Computed values

B3 aluminum arsenide, Sn substituting for Al, x_Sn = 12.5% by PBEsol => calculated maximum gap around the Fermi energy 0.566 eV, calculated occupied-unoccupied gap 0.000 eV [experiment: undoped AlAs (F-43m): band gap 2.16 eV (298 K)]
hexagonal Ta<sub>4</sub>AuSiC<sub>2</sub> (P-6m2), (11-20) surface plane, film 4.8 angstroms in thickness by HSE06 => work function φ 4.12 eV
orthorhombic Mn<sub>2</sub>FePdNi<sub>8</sub> intermetallic (Amm2) by HSE06 (remark: doubtful: the cells may be in different spin or electronic states, so their differences needn't come from the stated change) => mean density of states in a window of roughly ±0.4 eV centred on E<sub>F</sub> 0.227 states/eV per atom, near-E<sub>F</sub> spin polarization -0.88 %, largest local spin magnetic moment μ<sub>spin</sub> 3.996 μB
tetragonal Mn<sub>2</sub>Hg<sub>5</sub> intermetallic (P4/mbm), (1 0 0) surface plane, film 4.9 angstroms in thickness by HSE06 => calculated band gap 0.00 eV